First-principles data

According to r²SCAN, Nb3Pt (Cm) has a transport spin polarization (negative if minority spins dominate) of 0.0 %, a lowest plasma frequency ωp along any direction of 1.82 eV, a largest principal plasma frequency of 2.45 eV, a bulk resistivity times mean free path, ρ0λ of 24.1 10⁻¹⁶ Ω m², a resistivity × electron MFP, best axis of 18.5 10⁻¹⁶ Ω m² and a resistivity times electron mean free path along the axis where the product is largest of 28.8 10⁻¹⁶ Ω m².

At the r2SCAN+rVV10 level, NdPtSb (P63mc) shows a transport spin polarization (negative if minority spins dominate) of 0.0 %, a Fermi velocity (RMS average) of 3.91 10⁵ m/s, a lowest plasma frequency ωp along any direction of 1.47 eV, a bulk resistivity times mean free path, ρ0λ of 55.3 10⁻¹⁶ Ω m², a resistivity × electron MFP, best axis of 47.0 10⁻¹⁶ Ω m² and a resistivity times electron mean free path along the axis where the product is largest of 84.9 10⁻¹⁶ Ω m².

According to r²SCAN, La1 Pt1 (Cmcm, #63) has a transport spin polarization (negative if minority spins dominate) of 0.0 %, a lowest plasma frequency ωp along any direction of 4.36 eV, a largest principal plasma frequency of 6.07 eV, a bulk resistivity times mean free path, ρ0λ of 11.3 10⁻¹⁶ Ω m², a resistivity × electron MFP, best axis of 8.5 10⁻¹⁶ Ω m² and a resistivity times electron mean free path along the axis where the product is largest of 16.3 10⁻¹⁶ Ω m².

According to r²SCAN, Ag7 Bi1 O8 (Fm-3m, #225) has a transport spin polarization (negative if minority spins dominate) of 0.0 %, a lowest plasma frequency ωp along any direction of 4.61 eV, a largest principal plasma frequency of 4.61 eV, a bulk resistivity times mean free path, ρ0λ of 10.6 10⁻¹⁶ Ω m², a resistivity × electron MFP, best axis of 10.6 10⁻¹⁶ Ω m² and a resistivity times electron mean free path along the axis where the product is largest of 10.6 10⁻¹⁶ Ω m².